Within r2SCAN+U, Sr2MnCrO6 (P4/mmm) is found to have an interband ε2 (3 eV) of 6.9 and an interband ε2 (5 eV) of 3.9.
Within DFT-r2SCAN, Sr2Cu3Ge5 (Ibam) is found to have an interband ε2 (3 eV) of 14 and an interband ε2 (5 eV) of 7.4.
CaZrRh (P4/nmm) was studied in DFT-r2SCAN, where its interband ε2 (0.5 eV) equals 10, its interband ε2 (0.75 eV) equals 12, its interband ε2 (1 eV) equals 23, its interband ε2 (1.25 eV) equals 27, its interband ε2 (1.5 eV) equals 24 and its interband ε2 (2 eV) equals 11.
YScAu4Al2 (R-3m) was studied in DFT-r2SCAN, where its interband ε2 (0.5 eV) equals 67, its interband ε2 (0.75 eV) equals 39, its interband ε2 (1 eV) equals 32, its interband ε2 (1.25 eV) equals 20, its interband ε2 (1.5 eV) equals 18 and its interband ε2 (2 eV) equals 14.
Y3Ni4B4C3 (I4/mmm) was studied in DFT-r2SCAN, where its interband ε2 (3 eV) equals 11 and its interband ε2 (5 eV) equals 5.6.
Within DFT-r2SCAN, Hf4Zr3Ti (Pmm2) is found to have an interband ε2 (3 eV) of 17 and an interband ε2 (5 eV) of 7.4.
Sr4Mg3Rh2 (C2/m) was studied in DFT-r2SCAN, where its interband ε2 (0.5 eV) equals 65, its interband ε2 (0.75 eV) equals 37, its interband ε2 (1 eV) equals 23, its interband ε2 (1.25 eV) equals 21, its interband ε2 (1.5 eV) equals 14 and its interband ε2 (2 eV) equals 8.7.
Within DFT-r2SCAN, TaVMn2Ir2Al2 (P-4m2) is found to have an interband ε2 (0.5 eV) of 0.55, an interband ε2 (0.75 eV) of 0.77, an interband ε2 (1 eV) of 2.5, an interband ε2 (1.25 eV) of 8.5, an interband ε2 (1.5 eV) of 18 and an interband ε2 (2 eV) of 37.
Ti2TaB (Cmcm) was studied in DFT-r2SCAN, where its interband ε2 (0.5 eV) equals 44, its interband ε2 (0.75 eV) equals 40, its interband ε2 (1 eV) equals 40, its interband ε2 (1.25 eV) equals 35, its interband ε2 (1.5 eV) equals 29 and its interband ε2 (2 eV) equals 27.
Within DFT-r2SCAN, Ca5Ag2Au (I4/mcm) is found to have an interband ε2 (0.5 eV) of 73, an interband ε2 (0.75 eV) of 51, an interband ε2 (1 eV) of 37, an interband ε2 (1.25 eV) of 22, an interband ε2 (1.5 eV) of 14 and an interband ε2 (2 eV) of 7.3.
Ta5Cr4Mn (P4/mmm) was studied in DFT-r2SCAN, where its interband ε2 (3 eV) equals 26 and its interband ε2 (5 eV) equals 15.
Within DFT-r2SCAN, Mg5Zn2Ga5 (C2/m) is found to have an interband ε2 (0.5 eV) of 142, an interband ε2 (0.75 eV) of 74, an interband ε2 (1 eV) of 50, an interband ε2 (1.25 eV) of 34, an interband ε2 (1.5 eV) of 31 and an interband ε2 (2 eV) of 27.